Computed values

formula	space group	system	measured	functional	result
FeCoSi	Pnma	biaxial ε_∥ = +2.4%, (010) plane	-	DFT (PBEsol)	longest Co–X distance (X = first-shell neighbor) 2.788 Å; out-of-plane strain ε_⊥ for the (010) orientation -1.925 %
Ag3AsS3Te	R3m	-	-	hybrid DFT (HSE06)	calculated energy band gap 1.34 eV
C3H9ClSn	P21/m	-	-	HSE06+D3	calculated E_g^dir 6.057 eV
MgLa2CoO6	R-3	+0.8% uniaxial strain along [0001]	-	CHGNet 0.3.0 (machine-learned potential)	V/N 11.8 Å^3/atom
Y2ScGaN4	C2	-	-	DFT (r2SCAN)	electron effective mass m* 0.28 m_0
MgPb4SSe4	I4/m	+1% equibiaxial strain in (001), other strain components zero	-	PET-OMAD-S (machine-learned potential)	strain energy per atom 2.187 meV atom⁻¹; mean in-plane normal stress in the tension-positive convention 1.281 GPa
TiNi2Pt	P4/mmm	-	-	SevenNet-0 (machine-learned potential)	modulus of rigidity (Hill average) 54.31 GPa; polycrystalline Young's modulus (Hill) 147.9 GPa; C11 246.1 GPa; C12 163.4 GPa; C13 143.6 GPa; C33 223.0 GPa
α-Fe2O3	R-3c	-	band gap 2.2 eV (hematite, direct)	hybrid DFT (HSE06)	calculated energy band gap 2.25 eV
HfTaC2	R-3m	biaxial ε_∥ = -1%, (10-10) plane	-	DFT (r2SCAN)	average DOS within approximately ±0.2 eV of the Fermi level 0.261 states/eV per atom; ⟨v_F⟩ 7.868 10⁵ m/s; strain energy per atom 4.962 meV atom⁻¹; mean in-plane normal stress in the tension-positive convention -6.788 GPa
LaCu5	F-43m	-	-	hybrid DFT (HSE06)	average DOS within approximately ±0.2 eV of the Fermi level 0.375 states/eV per atom; modulus of rigidity (Hill average) 22.28 GPa; polycrystalline Young's modulus (Hill) 61.68 GPa; C11 125.3 GPa; C12 70.62 GPa; C44 19.43 GPa
YOBr	R-3m	on the lattice of YOCl	-	DD-r²SCANH	calculated energy band gap 5.87 eV
La2Au6Si	P-3m1	-	-	DFT (PBEsol)	C33 155.9 GPa; C44 31.64 GPa; ν_H 0.414; speed of sound (longitudinal, polycrystalline) 3.234 km/s; polycrystalline transverse sound velocity 1.240 km/s; Debye temperature from elastic constants 152.9 K